formula & symmetry & system & method & remark & result \\
\hline
gas-phase reaction GeCl(OiPr)3 → Ge(OiPr)3 + Cl & - & - & a collision-limit estimate on r2SCAN-D4//PBE0-D3(BJ) & not checked against measurements & upper limit of log10 k∞ (k∞ in s⁻¹) at 200 °C -26.4; upper limit of log10 k∞ (k∞ in s⁻¹) at 300 °C -18.7; upper limit of log10 k∞ (k∞ in s⁻¹) at 400 °C -13.3 \\
ferroelectric orthorhombic zirconium dioxide & - & K$_\text{Zr}$ defect & DFT-HSE06 & this charge state isn't settled & d$_{min}$(K–O), q = +3 2.41 angstrom; K off-site displacement, q = +3 0.63 angstrom; d$_{min}$(K–O), q = 0 2.40 angstrom; K off-site displacement, q = 0 0.41 angstrom; d$_{min}$(K–O), q = -1 2.40 angstrom; K off-site displacement, q = -1 0.37 angstrom \\
surface reaction CH$_3$NC(ads) + O(ads) → CH$_2$NC(ads) + OH(ads) on Cu(111) & - & - & harmonic transition-state theory on rev-vdW-DF2 & this method missed its lab check on barriers & log10(k$_f$/s⁻¹) at 200 °C, per site at unit coverages 7.3; log10(k$_f$/s⁻¹) at 300 °C, per site at unit coverages 8.1; log10(k$_f$/s⁻¹) at 400 °C, per site at unit coverages 8.7; log10 of the reverse reaction rate per site in s⁻¹ at unit coverages and 300 °C 10.1 \\
CCHCHC(ads) → 2 CHC(ads) on IrAl(110) with Al/Ir termination & - & - & optB88-vdW//rev-vdW-DF2 & the same calculation in rev-vdW-DF2 missed its lab check & activation barrier relative to the adsorbed reactant 1.77 eV \\
tantalum arsenide & I4$_1$md & isolated [110] nanowire with a diameter of 1.28 nm, made, modeled as a periodic Ta$_{18}$As$_{18}$ cell of 36 atoms & DFT-r2SCAN & this method missed its lab check on elements' work functions; partly reconstructed from the ideal cut & work function 4.47 eV \\
tetragonal rutile stannic oxide & - & B$_\text{Sn}$ defect, q = -1, B displaced from the lattice site on relaxation, similar to a vacancy–interstitial complex & DFT-r2SCAN & - & smallest eigenvalue of the on-site force-constant matrix of B 13.4 eV/Å²; middle eigenvalue of the on-site force-constant matrix of B 38.6 eV/Å²; on-site force constant of B along the stiffest direction 38.8 eV/Å² \\
amorphous In-Ga mixed oxide with a molar In-to-Ga ratio of 1:5 & - & O atom (bonded to 2 In and 2 Ga; 2.50 Å from the defect) at interstitial H (charge -1; as H on metal; nearest metals Ga at 1.7 Å, In at 2.3 Å, Ga at 2.5 Å, In at 2.8 Å and In at 3.1 Å) & DFT-r2SCAN & not checked against measurements; a learned potential made the glass; usually not the lowest form at this charge; without the cell's charged background, about 0.2 eV higher per unit of positive charge; with the core hole its sign may differ & initial-state chemical shift of the O 1s binding energy from its mean in the defect-free film -0.49 eV; initial-state O 1s core-level binding energy shift relative to the same atom in the defect-free structure -0.05 eV \\
brookite TiO$_2$(010) (Pbca, free-standing slab, 7 cation layers) & - & indexing cell: 9.2 × 5.4 × 5.1 Å, adsorbates: none & r2SCAN+rVV10 & not checked against measurements & σ$_{surf}$ along the 5.12 Å cell vector (tension-positive convention) 0.78 N/m; diagonal component of the surface stress tensor perpendicular to the 5.12 Å lattice vector (tension taken as positive) -2.22 N/m; magnitude of the surface shear stress along the 5.12 Å cell edge 0.00 N/m \\
gaseous MnBr(CO)4 & - & name: bromotetracarbonylmanganese & ωB97X-D3(BJ) & - & Mn Hirshfeld charge 0.03 e; Br Hirshfeld charge -0.21 e; lowest net charge of one carbonyl ligand from Hirshfeld population analysis 0.02 e; highest q$_{Hirshfeld}$ among the carbonyl ligands 0.07 e \\
an isolated pair of neutral Mo and Ru atoms & - & lowest electronic state found, spin-unrestricted & scalar-relativistic r2SCAN & spin-contaminated, so the true ground state's may differ & number of excess majority-spin electrons at a distance of 2 Å 2 \\
*CH$_2$C(N)NH → *CH$_2$C(N)N + *H on the Ni/Si-terminated NiSi(111) facet & - & - & optB88-vdW//rev-vdW-DF2 & not checked against measurements & ΔE of reaction with adsorbates at infinite separation 0.07 eV \\
amorphous-phase InGaZnO$_4$ & - & Ga atom (neighbours O at 1.81, 1.84, 1.85 and 1.90 Å; nearest metal Zn at 3.05 Å; 3.14 Å from the defect) at interstitial H (charge 0; as H on metal; nearest metals Zn at 1.7 Å, In at 2.2 Å, Ga at 2.7 Å, Ga at 3.1 Å and Ga at 3.2 Å) & DFT-r2SCAN & a learned potential made the glass; the structure isn't a minimum in HSE06; this method's Ga and In couplings were 30 to 70% too small in two measured radicals; the isotropic part lacks core polarization; this form is never the stable one in HSE06 & ⁶⁹Ga isotropic HFC constant -31.9 MHz; principal ⁶⁹Ga hyperfine coupling constant of smallest magnitude -30.4 MHz; gallium-69 principal hyperfine parameter A of intermediate magnitude -32.3 MHz; principal value of A(⁶⁹Ga) with the largest magnitude -33.0 MHz \\
2H-MoTe2 (P63/mmc) with Ta on 12.5% of the Mo sites (1.6×10²¹ cm⁻³) & - & bulk layered crystal, periodic array of neutral dopants, at the undoped r2SCAN+rVV10 lattice, no spin-orbit coupling & LAK on r2SCAN+rVV10 geometries & the same calculation in HSE06 missed its lab check; the sampled k-points may miss some valleys & optical effective mass of the undoped host with the same number of holes in a jellium background 1.41 m0; ħω_p (unscreened, undoped host with jellium background, equal hole density) 1.26 eV \\
amorphous Ga-Zn mixed oxide with a molar Ga-to-Zn ratio of 1:2 & - & O atom (bonded to 1 Ga and 2 Zn at 1.92 to 1.94 Å), defect-free, melt-quenched sample 2 & LAK on r2SCAN geometries & such values missed their lab check; a learned potential made the glass & ¹⁷O quadrupolar coupling constant C_Q 4.75 MHz \\
gallium(III) nitride & - & O$_\text{N}$-V$_\text{Ga}$ associate, charge +1, spin 3/2, about Cs symmetry, nucleus: Ga with 4 N at 1.93 to 1.94 Å, 1.93 Å from the atom with the most spin, mean of 2 alike, the higher in isotropic coupling's size of 2 such & PBEsol on HSE06 geometries & a state with opposed spins is lower; the ground state is unsure & ⁶⁹Ga quadrupolar coupling constant C$_Q$ 9.97 MHz; site spin magnetisation (Voronoi-cell integration) -0.001 electrons \\
gas-phase reaction Cu(dmap) → Cu + dmap & - & dmap: 1-dimethylamino-2-propoxo & PBE0-D3(BJ) & - & interatomic distance from copper to the oxygen atom of the leaving ligand in the reactant 1.862 angstrom; interatomic distance from copper to the nitrogen atom of the leaving ligand in the reactant 2.059 angstrom; total Mayer-Wiberg bond order to the leaving ligand 0.68; Bader charge of the leaving ligand in the reactant -0.57 e; unrelaxed electronic dissociation energy 310 kJ mol⁻¹ \\
the gas-phase dissociation Te(OH)(OEt) → Te(OEt) + OH & - & - & ωB97M-V//ωB97X-D3(BJ) & not checked against measurements & D_0 2.83 eV \\
O vacancy with 2 La in place of Hf and Zr beside it near the interface of orthorhombic Hf0.5Zr0.5O2(100) on amorphous SiO2 & - & in orthorhombic Hf$_{0.5}$Zr$_{0.5}$O$_2$, 0.3 Å from interface 1 & DFT-r2SCAN & one site in one model; a metastable level in HSE06; the same calculation in HSE06 missed its lab check & ε(0/-1) − E$_{VBM}$ (orthorhombic Hf$_{0.5}$Zr$_{0.5}$O$_2$) 4.04 eV; ε(-1/-2) − E$_{VBM}$ (orthorhombic Hf$_{0.5}$Zr$_{0.5}$O$_2$) 3.99 eV \\
a-Al$_2$O$_3$ with OH coverage of 7.2 nm⁻² & - & C atom (bonded to H and 2 N) of intact adsorbed imidazole, surface concentration Γ = 0.90 nm⁻² & HSE06 ΔSCF on r2SCAN+rVV10 geometries & not checked against measurements; one small patch, and a learned potential made the glass; the surface is metastable, as it has a lower form & core-level C 1s binding-energy shift (relative to C bonded to H and 2 N in gaseous imidazole) 0.63 eV \\
native molybdenum oxide, modeled as amorphous MoO$_3$ with 4.1 OH groups per nm², compared with amorphous HfO$_2$ with 6.7 OH groups per nm² & - & initial uptake of tetrakis(dimethylamido)hafnium with no inhibitor, partial pressure of the precursor: 10 Pa & transition-state theory on r2SCAN+rVV10 (no better than guessing on published processes) & this method missed its lab check on sticking probabilities; first steps on ideal surfaces, not a film's selectivity; one patch of a glass that a learned potential made; this approach missed its lab check on selectivity; uptake on oxidised Mo may be too high & decimal log of the ratio of uptake rates on oxidized Mo and on HfO$_2$ at 150 °C 0.0; decimal log of the ratio of uptake rates on oxidized Mo and on HfO$_2$ at 250 °C 0.0; decimal log of the ratio of uptake rates on oxidized Mo and on HfO$_2$ at 350 °C 0.0 \\
bare (0001) face of ruthenium & - & reaction HfCp(NMe2)3 → C11H22HfN3* + H* (by C-H scission; HfCp(NMe2)3 = (cyclopentadienyl)tris(dimethylamido)hafnium) at a full inhibitor layer of pyridine (bound by pyridine → pyridine*; 2.5 per nm²), less one molecule per cell,, simulation cell cross-section 1.57 nm² & r2SCAN+rVV10 & not checked against measurements & energy of the transition state with respect to the separated reactants -1.40 eV; activation energy from the adsorbed state 0.58 eV; increase in TS energy caused by the inhibitor, relative to the uninhibited surface, each at its best site 1.66 eV; ΔE$_r$ for forming the adsorbed products from the non-interacting reactants -2.26 eV \\
S on the Si site at the (112)[1-10] symmetric tilt grain boundary in C11b MoSi$_2$ & - & one solute per 0.82 nm² of boundary area & DFT-PBEsol & not checked against measurements & lowest segregation energy, referenced to a substitutional site in bulk MoSi$_2$ (negative values favour segregation) -0.95 eV \\
one O solute atom at a substitutional site 3.4 Å under the FM Ni(100) surface & - & relaxed O position: off-site & r2SCAN+rVV10 on rescaled rev-vdW-DF2 geometries & the same calculation in rev-vdW-DF2 missed its lab check on pure metals & O-for-Ni replacement energy (reservoirs: gaseous H$_2$O minus H$_2$, ferromagnetic bulk Ni) 2.98 eV; solute segregation energy (zero at the corresponding site 5.2 Å deep, negative where this site is more stable) -0.01 eV \\
gas-phase dissociative electron attachment e⁻ + InCpMe2 → InCpMe⁻ (rearranged) + CH3 & - & - & B2GP-PLYP-D3(BJ)//ωB97X-D3(BJ) & not checked against measurements & 0 K thermochemical threshold energy 0.62 eV \\